Simulation summary

With transition-state theory on rev-vdW-DF2//r2SCAN+rVV10 (no better than guessing on published processes), we obtain for the initial uptake of MoCl5 after the inhibitor hexafluoroacetylacetone (enol) (100 Pa; a layer with a one-molecule gap in each cell wherever it stays) on bare W(110) versus amorphous Si3N4 with 4.3 NH2 and 4.3 NH per nm² (precursor at 10 Pa) (remark: this method missed its lab check on sticking probabilities; first steps on ideal surfaces, not a film's selectivity; one patch of a glass that a learned potential made; the slab has a lower form; this approach missed its lab check on selectivity; uptake on Si3N4 is rough; uptake on W(110) may be too high) a decadic logarithm of the uptake rate ratio r(W(110))/r(Si3N4) at 250 °C of 4.8, a decadic logarithm of the uptake rate ratio r(W(110))/r(Si3N4) at 400 °C of 4.8 and a decadic logarithm of the uptake rate ratio r(W(110))/r(Si3N4) at 550 °C of 4.8.